Simulation summary

Cu2La2Mg2Si3Ge (C2, no. 5) | PET-MAD-S 1.6 (machine-learned potential) | bulk modulus 75 GPa
intermetallic Nb2MoRu4Ag (P4/mmm, no. 123) | MACE-MPA-0 (machine-learned potential) | bulk modulus 242 GPa
intermetallic HfTaNbAl9 (Fmm2, no. 42) | MACE-MPA-0 (machine-learned potential) | bulk modulus 145 GPa
YPtSn (P63mc) | DFT (PBEsol) | bulk modulus 107 GPa